Simulation summary

r²SCAN+rVV10 run on bare TiN(100), reaction InCp → C5H4In* + H* (by C-H scission, on the surface's metal atoms; InCp = (cyclopentadienyl)indium), 1.16 nm² cell (remark: not checked against measurements; its electronic state is in doubt) finished: ΔE, separated reactants → adsorbed products = -0.07 eV
PBEsol at r²SCAN's lattice run on monoclinic HfO2 in P21/c, Ti on Hf's site next to interstitial H, charge +1, C1 symmetry finished: H–O bond length at the defect = 0.991 Å, H···O distance from the defect H atom to the nearest acceptor it points toward = 2.056 Å